Calculated properties

With PET-MAD-S 1.6 (machine-learned potential), we obtain for Au2GaInO4 (C2/m) (-3% strain along [001], no Poisson relaxation) an elastic strain energy of 8.191 meV/atom and a uniaxial stress σ (positive in tension) of -6.730 GPa.

With PET-OMAD-S+D3(BJ) (machine-learned potential), we obtain for CuI-V (under uniaxial strain of -2% in the [110] direction) an elastic strain energy of 0.574 meV/atom and a uniaxial stress σ (positive in tension) of -0.401 GPa.

Calculations on Al2In3P5 (R3m) (under uniaxial strain of +0.8% in the [0001] direction) with MACE-MPA-0 (machine-learned potential) yield an elastic strain energy of 0.569 meV/atom and a uniaxial stress σ (positive in tension) of 0.942 GPa.

Calculations on CaF2-type NiSi2 ((001) plane strained biaxially by +0.75%) with MACE-MPA-0 (machine-learned potential) yield an elastic strain energy of 0.868 meV/atom and a half-trace of the in-plane stress tensor (compression negative) of 1.371 GPa.

With PBE, we obtain for In2GaAl2P5 (Cm) (-2% biaxial strain in the (010) plane) an elastic strain energy of 8.737 meV/atom and a half-trace of the in-plane stress tensor (compression negative) of -3.051 GPa.

Calculations on 4H-CSi (under uniaxial strain of +1% in the [11-20] direction) with MACE-MPA-0 (machine-learned potential) yield an elastic strain energy of 1.340 meV/atom and a uniaxial stress σ (positive in tension) of 4.053 GPa.

With SevenNet-0 (machine-learned potential), we obtain for TaSiC2 (P63mc) (+2.4% biaxial strain in the (0001) plane) (remark: doubtful: it relaxed to a cell whose proportions differ from the given one's by over 8%) an elastic strain energy of 8.348 meV/atom and a half-trace of the in-plane stress tensor (compression negative) of 4.868 GPa.

With EAM (force field), we obtain for Fe6CoPd (Amm2) (+0.75% shear strain between [100] and [010]) an elastic strain energy of 0.244 meV/atom and a shear component of the stress tensor of 0.873 GPa.

Calculations on GeO4Si (Cmmm) (under uniaxial strain of -1.5% in the [100] direction) with PBEsol yield an elastic strain energy of 3.305 meV/atom and a uniaxial stress σ (positive in tension) of -7.816 GPa.

Calculations on GeSiSn2 (P-4m2) ((001) plane strained biaxially by +0.5%) with r²SCAN+rVV10 yield an elastic strain energy of 0.445 meV/atom and a half-trace of the in-plane stress tensor (compression negative) of 0.516 GPa.

Calculations on CoGe2Ni3Si2 (Pm) ((001) plane strained biaxially by +1.2%) with SevenNet-0 (machine-learned potential) yield an elastic strain energy of 1.622 meV/atom and a half-trace of the in-plane stress tensor (compression negative) of 1.667 GPa.

Calculations on SSe3Sn4 (Pm-3m) ((111) plane strained biaxially by +1.2%) with SevenNet-0 (machine-learned potential) yield an elastic strain energy of 1.137 meV/atom and a half-trace of the in-plane stress tensor (compression negative) of 0.560 GPa.